DFT results

Task: estimate the revPBE result for a neutral Si-on-C antisite (site 1 of 2) in SiC (P63mc) (under +3.6% of biaxial strain in the (0001) plane, 32-atom cell, Si-rich) (remark: doubtful: it includes the strain energy of another functional's geometry).
Answer: E_form 3.2 eV

Q: What does r2SCAN+rVV10 give for a two-dimensional crystal of NbSe2 (No. 194) (layer count 1)?
A: The density of electronic states g(E) within roughly 0.2 eV on either side of the Fermi level is 0.882 states/eV per atom.

Task: estimate the rev-vdW-DF2 result for Br substituting for Te in MoSeTe (P-3m1) (under +1.2% of biaxial strain in the (0001) plane (on the ordered crystal's own axes), 1 in 8).
Answer: lattice constant a 3.459 Å, lattice parameter c 13.40 Å, ⟨d⟩ from the doped site to its 3 NNs 2.654 Å and per-atom volume change ΔV/V0 -0.550 %

Task: estimate the DFT (PBE) result for the PtNi2(10-11) surface (No. 164) (film thickness 6.4 Å).
Answer: magnetization M 0.6 Bohr magnetons per atom

Q: What does r2SCAN meta-GGA give for the rock-salt InP(001) surface (No. 225) (film thickness 13.6 Å)?
A: The density of electronic states g(E) within roughly 0.2 eV on either side of the Fermi level is 0.468 states/eV per atom.

Q: What does DFT (PBE) give for Pd substituting for Ni in TiNiSi4 (R-3m) (1 in 4) (remark: doubtful: it includes the strain energy of another functional's geometry)?
A: The substitutional energy is 0.7 eV.

Q: What does PW91 give for Si4GeC3 (P-43m) (remark: doubtful)?
A: The density of electronic states g(E) within roughly 0.4 eV on either side of the Fermi level is 0.112 states/eV per atom.

Q: What does WC give for BaSrTi2O6 (No. 107)?
A: The ΔEf is -3.4 eV/atom.